At the r²SCAN level, carbon interstitial migration in ditantalum nitride [#162] (at the highest saddle for diffusion within (001) from the kick-out minimum (C in the N site), C 4-fold coordinated by Ta) shows a shortest C-Ta distance of 1.95 Å, a distance of C from the nearest ideal Ta site of 1.51 Å and a length of C's hop of 1.52 Å.